- low-density non-crystalline InGaZnO₄ (mass density 4.75 g/cm³), In atom (neighbours O at 2.05, 2.06, 2.19, 2.25 and 2.31 Å; nearest metal In at 3.20 Å; 2.76 Å from the defect) at interstitial H (charge +1; as a hydroxyl; nearest metals In at 2.8 Å, In at 2.8 Å, Ga at 2.8 Å, In at 2.9 Å and Ga at 2.9 Å): DFT (r2SCAN) (remark: such values missed their lab check, which had only other elements; a learned potential made the glass) quadrupole coupling C_Q of ¹¹⁵In -327 MHz, field-gradient asymmetry η 0.64
- amorphous In-Ga oxide (In:Ga = 2:1), In atom (bonded to 5 O; 2.75 Å from the defect) at interstitial H (charge -1; as a hydroxyl; nearest metals Ga at 2.4 Å, In at 2.7 Å, In at 2.8 Å, In at 2.8 Å and In at 3.2 Å): HSE06 on r2SCAN geometries (remark: such values missed their lab check, which had only other elements; a learned potential made the glass; it may ionize in a larger cell; metals trap two of the electrons, and in HSE06 such forms are almost never as stable as charge +1) quadrupole coupling C_Q of ¹¹⁵In 146 MHz
- amorphous In2O3, In atom (bonded to 5 O; 3.76 Å from the defect) at an O vacancy holding two H (charge +2; as one H on metal and a hydroxyl; the missing O was bonded to 4 In; nearest metals In at 2.1 Å, In at 2.5 Å, In at 2.8 Å, In at 2.9 Å and In at 3.5 Å): HSE06 on r2SCAN geometries (remark: such values missed their lab check, which had only other elements; a learned potential made the glass) quadrupole coupling C_Q of ¹¹⁵In 202 MHz
- amorphous indium gallium zinc oxide with an atomic ratio of In:Ga:Zn = 2:2:1, In atom (bonded to 5 O; 2.83 Å from the defect) at interstitial H (charge +1; as a hydroxyl; nearest metals Ga at 2.2 Å, Ga at 2.5 Å, Ga at 2.7 Å, In at 2.8 Å and Ga at 3.3 Å): LAK on r2SCAN geometries (remark: such values missed their lab check, which had only other elements; a learned potential made the glass) quadrupole coupling C_Q of ¹¹⁵In 246 MHz
- amorphous In-Ga-Zn oxide (In:Ga:Zn = 5:1:3), In atom (bonded to 5 O; 3.46 Å from the defect) at an O vacancy holding one H (charge +1; as H on metal; the missing O was bonded to 3 In and 1 Zn; nearest metals Zn at 1.8 Å, In at 2.2 Å, In at 2.3 Å, In at 2.5 Å and In at 3.6 Å): HSE06 on r2SCAN geometries (remark: such values missed their lab check, which had only other elements; a learned potential made the glass) quadrupole coupling C_Q of ¹¹⁵In -347 MHz
- amorphous In-Ga-Zn oxide (In:Ga:Zn = 5:1:6), In atom (bonded to 6 O; 2.58 Å from the defect) at interstitial H (charge +1; as a hydroxyl; nearest metals Zn at 2.2 Å, Zn at 2.5 Å, In at 2.6 Å, In at 2.7 Å and Ga at 2.9 Å): LAK on r2SCAN geometries (remark: such values missed their lab check, which had only other elements; a learned potential made the glass) quadrupole coupling C_Q of ¹¹⁵In -186 MHz
- amorphous indium gallium zinc oxide with an atomic ratio of In:Ga:Zn = 3:1:1, In atom (bonded to 5 O; 3.98 Å from the defect) at an O vacancy holding one H (charge -1; as H on metal; the missing O was bonded to 2 In and 1 Zn; nearest metals Ga at 1.1 Å, Zn at 1.8 Å, Zn at 2.0 Å, In at 3.3 Å and Zn at 3.4 Å): DFT (r2SCAN) (remark: such values missed their lab check, which had only other elements; a learned potential made the glass; it may ionize in a larger cell; metals trap two of the electrons, and in HSE06 such forms are almost never as stable as charge +1; the sign means little, as η is near 1) quadrupole coupling C_Q of ¹¹⁵In -218 MHz, field-gradient asymmetry η 0.92
- amorphous indium gallium zinc oxide with an atomic ratio of In:Ga:Zn = 10:1:1, In atom (bonded to 6 O at 2.14 to 2.36 Å), defect-free, quenched sample 2: DFT (r2SCAN) (remark: such values missed their lab check, which had only other elements; a learned potential made the glass) quadrupole coupling C_Q of ¹¹⁵In 181 MHz, field-gradient asymmetry η 0.72
- amorphous In-Zn oxide (In:Zn = 5:1), In atom (with a share of the trapped electrons; neighbours O at 2.16, 2.18, 2.26, 2.33 and 2.62 Å; nearest metal In at 2.76 Å; 2.53 Å from the defect) at interstitial H (charge -1; as a hydroxyl; nearest metals In at 2.5 Å, In at 2.6 Å, In at 2.6 Å, In at 2.7 Å and In at 3.0 Å): LAK on r2SCAN geometries (remark: such values missed their lab check, which had only other elements; a learned potential made the glass; it may ionize in a larger cell; metals trap two of the electrons, and in HSE06 such forms are almost never as stable as charge +1; includes a lasting rearrangement of the glass) quadrupole coupling C_Q of ¹¹⁵In -326 MHz, field-gradient asymmetry η 0.35
- amorphous In-Zn-O with In:Zn = 2:1, In atom (bonded to 5 O; to 6 O without the defect; 3.30 Å from the defect) at interstitial H (charge -1; as H on metal; nearest metals Zn at 1.7 Å, In at 2.0 Å, Zn at 2.7 Å, In at 2.8 Å and In at 3.2 Å): LAK on r2SCAN geometries (remark: such values missed their lab check, which had only other elements; a learned potential made the glass; usually not the lowest form at this charge; the sign means little, as η is near 1) quadrupole coupling C_Q of ¹¹⁵In -161 MHz
- amorphous In-Ga-O with In:Ga = 3:1, In atom (bonded to 6 O at 2.10 to 2.33 Å), defect-free, quenched sample 2: DFT (r2SCAN) (remark: such values missed their lab check, which had only other elements; a learned potential made the glass) quadrupole coupling C_Q of ¹¹⁵In -158 MHz, field-gradient asymmetry η 0.81
- amorphous indium gallium zinc oxide with an atomic ratio of In:Ga:Zn = 2:1:1, In atom (bonded to 5 O at 2.03 to 2.22 Å), defect-free, quenched sample 3: DFT (r2SCAN) (remark: such values missed their lab check, which had only other elements; a learned potential made the glass) quadrupole coupling C_Q of ¹¹⁵In 239 MHz, field-gradient asymmetry η 0.79
- amorphous indium gallium zinc oxide with an atomic ratio of In:Ga:Zn = 1:2:1, In atom (bonded to 6 O; 3.93 Å from the defect) at interstitial H (charge -1; as H on metal; nearest metals Ga at 1.6 Å, Ga at 2.4 Å, Ga at 2.7 Å, Ga at 2.8 Å and Zn at 3.4 Å): HSE06 on r2SCAN geometries (remark: such values missed their lab check, which had only other elements; a learned potential made the glass; usually not the lowest form at this charge) quadrupole coupling C_Q of ¹¹⁵In 142 MHz
- amorphous In-Zn-O with In:Zn = 1:1, In atom (bonded to 5 O; to 6 O without the defect; 2.20 Å from the defect) at an O vacancy (charge 0; the missing O was bonded to 2 In and 1 Zn; nearest metals In at 1.7 Å, Zn at 2.0 Å, In at 2.2 Å, In at 3.1 Å and Zn at 3.8 Å): HSE06 on r2SCAN geometries (remark: such values missed their lab check, which had only other elements; a learned potential made the glass) quadrupole coupling C_Q of ¹¹⁵In 272 MHz
- amorphous In-Ga-Zn oxide (In:Ga:Zn = 2:1:2), In atom (bonded to 6 O; 3.44 Å from the defect) at an O vacancy (charge 0; the missing O was bonded to 1 In and 2 Ga; nearest metals Ga at 1.6 Å, Ga at 1.6 Å, In at 2.7 Å, Ga at 3.2 Å and Zn at 3.3 Å): LAK on r2SCAN geometries (remark: such values missed their lab check, which had only other elements; a learned potential made the glass) quadrupole coupling C_Q of ¹¹⁵In -190 MHz
- amorphous In-Zn-O with In:Zn = 1:5, In atom (bonded to 5 O; 2.88 Å from the defect) at an O vacancy holding two H (charge +2; as one H on metal and a hydroxyl; the missing O was bonded to 3 In; nearest metals In at 2.1 Å, In at 2.2 Å, In at 2.9 Å, Zn at 3.5 Å and In at 3.6 Å): HSE06 on r2SCAN geometries (remark: such values missed their lab check, which had only other elements; a learned potential made the glass) quadrupole coupling C_Q of ¹¹⁵In 287 MHz
- amorphous indium gallium zinc oxide with an atomic ratio of In:Ga:Zn = 4:2:3, In atom (bonded to 5 O at 2.02 to 2.61 Å), defect-free, quenched sample 2: LAK on r2SCAN geometries (remark: such values missed their lab check, which had only other elements; a learned potential made the glass) quadrupole coupling C_Q of ¹¹⁵In 205 MHz
- amorphous In-Ga-O with In:Ga = 1:1, In atom (bonded to 5 O; 3.76 Å from the defect) at an O vacancy (charge +2; the missing O was bonded to 1 In and 2 Ga; nearest metals Ga at 1.9 Å, In at 2.5 Å, Ga at 2.7 Å, In at 3.4 Å and Ga at 3.5 Å): DFT (r2SCAN) (remark: such values missed their lab check, which had only other elements; a learned potential made the glass; includes a lasting rearrangement of the glass; the sign means little, as η is near 1) quadrupole coupling C_Q of ¹¹⁵In -190 MHz, field-gradient asymmetry η 0.90